## Pd2Si (No. 189), helium hopping between interstitial positions, at the highest saddle for diffusion in three dimensions, He next to 4 Pd and 1 Si
r²SCAN results
minimum He-Pd distance: 1.94 angstrom
minimum He-Si distance: 2.22 angstrom
distance from He to the nearest ideal Pd lattice site: 1.64 angstrom
site-to-site distance d for the He jump: 3.53 angstrom